DFT results

Task: estimate the HSE06 ΔSCF on r2SCAN+rVV10 geometries result for an N atom (in C6H17HfN2O; bonded to 2 C and Hf; one of 2 alike) of the adsorbed product of the step O-Hf(NEtMe)3* + H2O → O-Hf(NEtMe)2(OH)* + HNEtMe (earlier: Hf(NEtMe)4 binds at O-H and loses NEtMe as HNEtMe) on SiO₂(101) (α-cristobalite, single SiOH: 4.9 nm⁻²) (at a coverage of 0.61/nm²) (remark: not checked against measurements; the product may have lower forms).
Answer: N 1s BE shift with respect to N attached to 2 C and one Hf in gas-phase tetrakis(ethylmethylamino)hafnium -0.07 eV

Task: estimate the DFT-r2SCAN result for a Ga atom (bonded to 4 O; 3.37 Å from the defect) at an O vacancy holding one H (charge +1; as H on metal; the missing O was bonded to 1 In, 2 Ga and 1 Zn; nearest metals Zn at 2.0 Å, Ga at 2.2 Å, In at 2.3 Å, Zn at 3.3 Å and Ga at 3.4 Å) in amorphous InGaZnO₄ (remark: not checked against measurements; a learned potential made the glass; includes a lasting rearrangement of the glass; without the cell's charged background, about 0.2 eV higher per unit of positive charge; with the core hole its sign may differ).
Answer: initial-state Ga 1s core-level binding energy shift relative to the Ga average in the defect-free film 0.63 eV and initial-state gallium 1s core-electron binding energy minus that of the same atom without the defect -0.01 eV